Simulation summary

## InHg2CuS4 (Cm), -3.6% biaxial strain in the (100) plane
vdW-DF-C09 results
volume: 21.7 Å³ per atom